First-principles data

At the r²SCAN + SOC level, conduction electrons in dicalcium phosphate (space group P1) shows a Seebeck coefficient α for a doping density of 1e+18/cm³ at 600 K of -503 uV/K, a Seebeck coefficient α for a doping density of 1e+19/cm³ at 600 K of -307 uV/K and a Seebeck coefficient α for a doping density of 1e+20/cm³ at 600 K of -132 uV/K. According to r2SCAN, Al5O8 (space group P63mc) has an rms atomic displacement of aluminum per Cartesian direction at 298 K of 0.061 Å and an rms atomic displacement of oxygen per Cartesian direction at 298 K of 0.064 Å.